First-principles data

Task: estimate the r2SCAN result for Zr<sub>3</sub>C<sub>2</sub>As in P6<sub>3</sub>/mmc (with the lattice vectors of Ti<sub>3</sub>C<sub>2</sub>As).
Answer: phonon-limited resistivity at 300 K 22.1 μΩ cm

Q: What does LDA give for intermetallic Au<sub>2</sub>In<sub>3</sub> in P-3m1?
A: The calculated band gap is 0.00 eV.

Task: estimate the LDA result for BaCaPBr in R-3m.
Answer: formation energy -1.79 eV/atom

Task: estimate the r2SCAN result for Hf3SiO8 in Immm.
Answer: lowest optical phonon at the zone centre (negative if imaginary) 58.09 cm⁻¹, mean electronic relative permittivity 4.274 and long-wavelength refractive index (mean over directions) 2.067